crystal & symmetry & system & method & remark & result & experiment \\
\hline
TiNi$_3$Li$_2$ & P4/mmm & - & GGA-PBEsol & - & lowest optical phonon frequency at Γ (imaginary shown as negative) 120.2 1/cm & - \\
ScGaAl$_2$N$_4$ & P-42m & +1.5% (001) biaxial strain & HSE06+BSE & - & index of refraction at 589 nm (excitons included) 2.431 & - \\
S & P3221 & +1.2% shear strain between [1-100] and [11-20] & HSE06+D3 & - & calculated band gap E$_g$ 3.46 eV & unstrained S (Fddd): band gap = 2.65 eV (298 K) \\
SrMg$_4$O$_5$ & C2/m & - & GGA-PBEsol & - & bulk modulus B$_0$ 101 GPa & - \\
BaCa$_3$Al$_8$ & P3m1 & - & LDA (VWN) & - & calculated band gap E$_g$ 0.00 eV & - \\
CdY$_2$ScN & P4/mmm & with the lattice vectors of MgY$_2$ScN & r2SCAN+D3(BJ)-ATM & - & N(E) within ~0.2 eV of E$_F$ 0.618 states/eV per atom & - \\
CaTiV$_2$O$_8$ & I-4m2 & - & PET-MAD-S 1.6 (machine-learned potential) & - & atomic volume 11.8 A^3/atom & - \\
Ta$_7$Pt & I4/mmm & under uniaxial strain of -1.5% in the [100] direction, other dimensions fixed & EAM (force field) & - & lowest optical phonon frequency at Γ (imaginary shown as negative) 81.72 1/cm & - \\
Y$_3$Ag$_2$AuCu$_3$In$_3$ & Imm2 & - & GGA-PBEsol & - & v$_L$ (polycrystal) 3.923 km/s; polycrystalline transverse sound velocity 1.855 km/s; Θ$_D$ (elastic) 232.7 K & - \\
Mn$_6$InGaC$_2$ & Fm-3m & -1% [001] uniaxial strain & PET-OMat-S (machine-learned potential) & - & atomic volume 11.5 A^3/atom & - \\
Sr2PdPtO6 & P312 & - & GGA-PBEsol & - & direction-averaged optical dielectric constant 4.985; isotropically averaged refractive index n(λ → ∞) 2.233 & - \\
SnPt3S6Se2 & P3m1 & - & MACE-MPA-0+D3(BJ) (machine-learned potential) & - & heat of formation -0.45 eV/atom & - \\
CsK$_2$I$_3$ & P-3m1 & - & N12 & - & directional harmonic mean hole mass ⟨1/m$_h$*⟩⁻¹ 1.347 mₑ; G$_H$ 5.09 GPa; Young's modulus (Voigt–Reuss–Hill average) 12.97 GPa; elastic modulus C$_{11}$ 15.60 GPa; elastic modulus C$_{12}$ 5.33 GPa & - \\
Sr$_3$PbSe$_4$ & P4/mmm & - & GGA-PBEsol & doubtful & ε(0) 38.1 & - \\
RuCuAl2 & R3m & - & HSE & doubtful & Fermi velocity averaged over the Fermi surface 6.697 10⁵ m/s & - \\
Ca$_2$O$_2$BrCl & C2/m & - & MACE-MPA-0+D3(BJ) (machine-learned potential) & - & bulk modulus B$_0$ 29 GPa & - \\
L1₂-ordered Pt$_3$Ag & - & under uniaxial strain of +2% in the [110] direction, other dimensions fixed & r²SCAN & without LO-TO splitting & highest optical phonon frequency at Γ 192 1/cm & - \\
RhIn & P2$_1$3 & - & AM05 & doubtful: it includes the strain energy of another functional's geometry & heat of formation -0.31 eV/atom & - \\
NiPdAg$_2$O$_4$ & P2/m & - & LDA & doubtful: it includes the strain energy of another functional's geometry & mixing enthalpy with respect to P2/m PdAgO$_2$ and P2/m NiAgO$_2$ 28.36 meV atom⁻¹ & - \\
AlIn$_2$Se$_2$O$_2$ & C2/m & - & HSE & - & calculated band gap E$_g$ 0.00 eV & - \\
SiGeCl4 & Pmn21 & +3% biaxial strain in the (100) plane & mTASK & - & calculated band gap E$_g$ 3.24 eV & - \\
AuInTe$_2$ & P-4m2 & - & r²SCAN & - & atomic volume 33.3 A^3/atom & - \\
Zn$_3$NCl$_2$I & Pm & - & GGA-PBEsol & without LO-TO splitting & highest optical phonon frequency at Γ 592 1/cm & - \\
La$_2$W$_4$SiGe$_3$C$_2$ & I4mm & - & rMS-RPBEl & - & N(E) within ~0.4 eV of E$_F$ 0.448 states/eV per atom & - \\